{"formula": "IrK6LaO21Ta6", "sg": "R-3", "xc": "r2SCANh", "calculated E_gap [eV]": 2.70}